First-principles data

When HoOCl (holmium oxide chloride) (P4/nmm, tetragonal) is calculated with r²SCAN (on a learned potential's structures, which DFT didn't relax again where its forces were small, with any size correction from that potential's own relaxations), the E_m(Cu_i) is 0.83 eV. When pyrochlore Y2Pt2O7 (ion: Cu, by: interstitial, directions: 1) is calculated with r²SCAN (on a learned potential's structures, which DFT didn't relax again where its forces were small, with any size correction from that potential's own relaxations), the E_m(Cu_i) is 2.15 eV. We ran r²SCAN (on a learned potential's structures, which DFT didn't relax again where its forces were small, with any size correction from that potential's own relaxations) on Be4WO7 (F-43m, cubic) (ion: Cu, by: interstitial, directions: 1) and found that its E_m(Cu_i) is 2.64 eV. We ran r²SCAN (on a learned potential's structures, which DFT didn't relax again where its forces were small, with any size correction from that potential's own relaxations) on Ca4Al6O12Te (I-43m, cubic) and found that its E_m(Cu_i) is 1.95 eV. We ran r²SCAN (on a learned potential's structures, which DFT didn't relax again where its forces were small, with any size correction from that potential's own relaxations) on Pt2Sc2O7 (Fd-3m) (ion: Cu, by: interstitial, directions: 1) and found that its E_m(Cu_i) is 2.17 eV. We ran r²SCAN (on a learned potential's structures, which DFT didn't relax again where its forces were small, with any size correction from that potential's own relaxations) on alpha-PbO2-type germanium(IV) oxide (ion: Cu, by: interstitial, directions: 1) and found that its E_m(Cu_i) is 0.60 eV. We ran LDA (on a learned potential's structures, which DFT didn't relax again where its forces were small, with any size correction from that potential's own relaxations) on ThOTe (thorium oxide telluride) (P4/nmm, tetragonal) (ion: Cu, by: interstitial, directions: 1) and found that its E_m(Cu_i) is 1.73 eV. We ran r²SCAN (on a learned potential's structures, which DFT didn't relax again where its forces were small, with any size correction from that potential's own relaxations) on BaLa2PdO5 (P4/mbm) and found that its E_m(Cu_i) is 0.83 eV. When cubic lanthanum oxide fluoride (F-43m, cubic) (ion: Cu, by: interstitial, directions: 1) is calculated with r²SCAN (on a learned potential's structures, which DFT didn't relax again where its forces were small, with any size correction from that potential's own relaxations), the E_m(Cu_i) is 2.06 eV. We ran r²SCAN (on a learned potential's structures, which DFT didn't relax again where its forces were small, with any size correction from that potential's own relaxations) on Ca2ScTaO6 (P21/c) (ion: Cu, by: interstitial, directions: 1) and found that its E_m(Cu_i) is 0.49 eV. We ran r²SCAN (on a learned potential's structures, which DFT didn't relax again where its forces were small, with any size correction from that potential's own relaxations) on ScGaAl2O6 (R-3, rhombohedral) (ion: Cu, by: interstitial, directions: 1) and found that its E_m(Cu_i) is 1.80 eV. When Y2Pd2O7 (Fd-3m, cubic) (ion: Cu, by: interstitial, directions: 1) is calculated with r²SCAN (on a learned potential's structures, which DFT didn't relax again where its forces were small, with any size correction from that potential's own relaxations), the E_m(Cu_i) is 2.13 eV. We ran r²SCAN (on a learned potential's structures, which DFT didn't relax again where its forces were small, with any size correction from that potential's own relaxations) on LaOBr (lanthanum oxide bromide) (P4/nmm, tetragonal) (ion: Cu, by: interstitial, directions: 1) and found that its E_m(Cu_i) is 0.85 eV. When AcOBr (actinium oxybromide) (P4/nmm, tetragonal) (ion: Cu, by: interstitial, directions: 1) is calculated with r²SCAN (on a learned potential's structures, which DFT didn't relax again where its forces were small, with any size correction from that potential's own relaxations), the E_m(Cu_i) is 0.95 eV. When Sr2Ta2O7 (strontium pyrotantalate) (Cmcm, orthorhombic) is calculated with r²SCAN (on a learned potential's structures, which DFT didn't relax again where its forces were small, with any size correction from that potential's own relaxations), the E_m(Cu_i) is 0.33 eV.